Simulation summary

| Compound | Case | Theory | Remark | Result |
|---|---|---|---|---|
| bare GaN(10-10) | N atom (bonded to 3 H, and to Ga of the surface; donating an H bond to N) of intact adsorbed NH3, coverage 1.01 per nm² | r²SCAN+rVV10 | - | minimum N–H bond length 1.01 Å; longest N–H bond length 1.05 Å; nitrogen–gallium bond distance to the surface 2.05 Å; H···N distance as donor D in D–H···N 1.88 Å; vertical distance above the highest heavy atom of the adsorbate-free surface 1.7 Å |
| vacant O site with 2 neighboring Hf exchanged for 2 Al near the boundary between an amorphous HfO2 film and the underlying amorphous InGaZnO4 | depth in a-HfO2 = 0.0 Å, relative to interface 1 | HISS | one site in one model; the defect moves or rebonds away from this site; includes a wider rearrangement of the stack; involves a charge at which the stack's own anions bond to each other; an unsure charge correction; the same calculation in HSE06 missed its lab check | Fermi level above the amorphous InGaZnO4 VBM at which charge states +2 and 0 have equal formation energy 1.61 eV |